Crystal, Space group, lab value, Functional, Formation energy from the elements [eV per atom]
Ba₃TiO₅, I4/mcm, -, r²SCAN0, -3.2
Sc₄GeTe₃, Cmmm, -, r²SCAN+rVV10, -1.3
AgSb₃, R3̄m, -, r²SCAN+rVV10, 0.1
chalcopyrite zinc germanium phosphide, I4̄2d, formation enthalpy = -0.251 eV/atom, DFT-r2SCAN, -0.3
Y₃Bi₂Te, I4/mmm, -, DFT-r2SCAN, -1.3
MgRh₆P₄, P6̄m2, -, DFT-r2SCAN, -0.8
Bi₂CuSe₃Cl, C2/m, -, r²SCAN+rVV10, -0.5
Sr₃TiVO₇, I4mm, -, r²SCAN+U, -3.2
LaCuS₂, P2₁/c, -, DFT-r2SCAN, -1.7
NaTlS₂, R3̄m, -, r²SCANh, -0.7
Sc₃AuN, Imma, -, DFT-r2SCAN, -1.3
Sr3N2, Ia-3, "Sr3N2 (phase not stated): formation enthalpy = -93.4 kcal/mol, or -0.81 eV/atom (298 K)", DFT-r2SCAN, -0.7
NbNi₈, I4/mmm, -, r²SCAN+rVV10, -0.1
LiPbCl₃, Cmc2₁, -, HSE06+D3, -1.6
Mo2TeSe3, P3m1, -, r²SCAN+rVV10, -0.6
Na₂MgSnS₄, C2, -, r²SCAN+rVV10, -1.2
barium arsenate, R3̄m, formation enthalpy = -3421.7 kJ/mol (298.15 K), r²SCAN+rVV10, -2.6
CoCu₃Al₄, P4/mmm, -, DFT-r2SCAN, -0.3
magnesium cyanamide, R3̄m, "formation enthalpy = -61 kcal/mol, or -0.661 eV/atom (298 K)", DFT-r2SCAN, -0.8
Pd₂ZrIn, Fm3̄m, -, DFT-r2SCAN, -0.8
BaSi₄O₉, P321, -, DFT-HSE06, -3.0
ZrTi₃N₄, Cmmm, -, DFT-PBEsol, -1.9
Sr₂Cu₅Al₅, Cmmm, -, DFT-r2SCAN, -0.3
Y₈InSe₄, I4/m, -, DFT-r2SCAN, -1.3
Sc4SbTe3, P-3m1, -, r²SCAN+rVV10, -1.3
cadmium tetraphosphide, P2₁/c, -, DFT-r2SCAN, -0.1
C15 ScAl₂, Fd3̄m, formation enthalpy = -141.6 kJ/mol (reaction calorimetry), DFT-r2SCAN, -0.5
SmTiO₃Cl, C2/m, -, DFT-HSE06, -3.2
ZnFeF₄, P2/c, -, r²SCAN+U, -2.6
La₅C₂I₉, P1̄, -, r²SCAN+rVV10, -1.5
Cu2InGaTe4, I-4, -, DFT-HSE06, -0.4
LiVO(PO₄)·2H₂O, Cmce, -, r²SCAN+U, -1.9